3C-gallium(III) phosphide, Sb(Ga) by r2SCAN with HSE06 band edges (remark: such peaks were too low in GaN) -> vertical emission energy for radiative electron capture by the +2 state 1.03 eV
wurtzite gallium(III) nitride, Cu(Ga) by r2SCAN with HSE06 band edges (remark: such peaks were too low in GaN; this method missed its lab check on levels) -> vertical emission energy for radiative electron capture by the 0 state 1.34 eV
sinoite (disilicon dinitride oxide), Ta(i) by r2SCAN with HSE06 band edges (remark: a lower state may be missing; such peaks were too low in GaN) -> vertical emission energy for radiative hole capture by the 0 state 2.19 eV
4H-silicon carbide, H(C), on the 2a site with 4 Si neighbours at a mean 1.89 Å by r2SCAN with HSE06 band edges (remark: such peaks were too low in GaN) -> vertical emission energy for radiative hole capture by the 0 state 1.58 eV
Dy2O3 [Ia-3], Al on Dy's site, on the 8a site with 6 O neighbours at a mean 2.28 Å by r2SCAN with HSE06 band edges + a polaron self-interaction correction (remark: such peaks were too low in GaN) -> vertical emission energy for radiative electron capture by the +1 state 3.09 eV
CuAu-ordered Ga0.5Al0.5As, P(Al), an ordered alloy by r2SCAN with HSE06 band edges (remark: such peaks were too low in GaN) -> vertical emission energy for radiative electron capture by the +2 state 0.87 eV
m-hafnia, Ru(Hf) by r2SCAN with HSE06 band edges (remark: such peaks were too low in GaN) -> vertical emission energy for radiative electron capture by the 0 state 2.06 eV
ceria (cerium dioxide), Al(i) by r2SCAN with HSE06 band edges + a polaron self-interaction correction (remark: a lower state may be missing; such peaks were too low in GaN) -> vertical emission energy for radiative hole capture by the +2 state 2.38 eV
ferroelectric LN, Ni(i) by r2SCAN with HSE06 band edges (remark: a lower state may be missing; such peaks were too low in GaN) -> vertical emission energy for radiative electron capture by the +4 state 2.07 eV
polar orthorhombic zirconium dioxide, Al(Zr) by r2SCAN with HSE06 band edges (remark: such peaks were too low in GaN; this method missed its lab check on levels) -> vertical emission energy for radiative electron capture by the 0 state 3.12 eV
HfZrO4 [P21], Au on Zr's site, an ordered alloy by r2SCAN with HSE06 band edges (remark: such peaks were too low in GaN) -> vertical emission energy for radiative hole capture by the -2 state 1.94 eV
diamond (carbon), In(C) by r2SCAN with HSE06 band edges (remark: not converged with the cell's size; such peaks were too low in GaN; this method missed its lab check on levels) -> vertical emission energy for radiative electron capture by the 0 state 3.30 eV